DFT results

compound & system & functional & remark & result \\
\hline
amorphous SiO2 with 4.1 Si-CH3 per nm² & aniline adsorbed, 1.45 nm² cell, gas at 10 Pa & transition-state theory on rev-vdW-DF2//r²SCAN+rVV10 & not checked against measurements; one patch of a glass that a learned potential made; the slab may have a lower form & log10 of the equilibrium fractional coverage by the intact molecule, ignoring reactions (250 °C) -6.3 \\
bare ruthenium(0001) & bis(cyclopentadienyl)dimethylhafnium adsorbed on a full inhibitor layer of pyridine (bound by pyridine → pyridine*; 2.5 per nm²), less one molecule per cell,, 1.57 nm² cell, gas at 10 Pa & transition-state theory on rev-vdW-DF2//r²SCAN+rVV10 & not checked against measurements; with estimated vibrations & log10 of the equilibrium fractional coverage by the intact molecule, ignoring reactions (250 °C) -1.6 \\
bare tungsten(110) & (1,3-cyclohexadiene)(p-cymene)ruthenium adsorbed, 1.13 nm² cell, gas at 10 Pa & transition-state theory on r²SCAN+rVV10 & crowded by its periodic images; the adsorbed molecule has a nearly broken bond & log10 of the equilibrium fractional coverage by the intact molecule, ignoring reactions (250 °C) 0.0 \\
(0001)-oriented β-Si$_{3}$N$_{4}$ surface functionalized with chlorine at 6.0 atoms/nm² and NH at 6.0 groups/nm² & Mo(CO)6 adsorbed, 1.50 nm² cell, gas at 10 Pa & transition-state theory on r²SCAN+rVV10 & not checked against measurements & log10 of the equilibrium fractional coverage by the intact molecule, ignoring reactions (250 °C) -9.8 \\
amorphous HfO2 with 6.7 OH per nm² & MoO2Cl2 adsorbed on a full inhibitor layer of trimethoxy(propyl)silane (bound by Si(nPr)(OMe)3 + H* → SiC5H13O2* + CH4O; 2.5 per nm²), less one molecule per cell,, 1.19 nm² cell, gas at 10 Pa & transition-state theory on optB88-vdW//r²SCAN+rVV10 & not checked against measurements; one patch of a glass that a learned potential made; with estimated vibrations & log10 of the equilibrium fractional coverage by the intact molecule, ignoring reactions (400 °C) -1.4 \\
pristine (100) surface of TiN & MoCl5 adsorbed on a full inhibitor layer of pyridine (bound by pyridine → C5H4N* + ½ H2; 4.5 per nm²), 1.78 nm² cell, gas at 10 Pa & transition-state theory on optB88-vdW//r²SCAN+rVV10 & not checked against measurements; each molecule is taken to wait as the bound ion; its electronic state is in doubt; the adsorbed precursor is ionized, so this holds only at about one per cell; with estimated vibrations & log10 of the equilibrium fractional coverage by the intact molecule, ignoring reactions (400 °C) 0.0 \\
bare cobalt(0001) & aniline adsorbed, 0.84 nm² cell, gas at 10 Pa & transition-state theory on optB88-vdW//r²SCAN+rVV10 & not checked against measurements & log10 of the equilibrium fractional coverage by the intact molecule, ignoring reactions (250 °C) 0.0 \\
bare molybdenum(110) & MoCl5 adsorbed on a full inhibitor layer of methanesulfonic acid (bound by MeSO3H → CH3SO3* + ½ H2; 5.9 per nm²), 1.54 nm² cell, gas at 10 Pa & transition-state theory on rev-vdW-DF2//r²SCAN+rVV10 & not checked against measurements; each molecule is taken to wait as the bound ion; the adsorbed precursor is ionized, so this holds only at about one per cell; with estimated vibrations & log10 of the equilibrium fractional coverage by the intact molecule, ignoring reactions (400 °C) -5.0 \\
amorphous Al$_{2}$O$_{3}$ surface with an OH density of 7.2 nm⁻² & bis(ethylcyclopentadienyl)ruthenium adsorbed on a full inhibitor layer of acetic acid (bound by AcOH + OH* → C2H3O2* + H2O; 5.4 per nm²), 1.11 nm² cell, gas at 10 Pa & transition-state theory on ωB97M-V//r²SCAN+rVV10 & not checked against measurements; crowded by its periodic images; one patch of a glass that a learned potential made; the reference layer relaxed to a lower form; the slab has a lower form; with estimated vibrations & log10 of the equilibrium fractional coverage by the intact molecule, ignoring reactions (250 °C) -6.4 \\
bare copper(111) & HfCl4 adsorbed on a full inhibitor layer of 1-hexyne (bound by BuCCH → C6H9* + ½ H2; 6.1 per nm²), less one molecule per cell,, 1.48 nm² cell, gas at 10 Pa & transition-state theory on rev-vdW-DF2//r²SCAN+rVV10 & not checked against measurements; the adsorbed precursor has a lower state, perhaps behind a barrier; with estimated vibrations & log10 of the equilibrium fractional coverage by the intact molecule, ignoring reactions (250 °C) -8.9 \\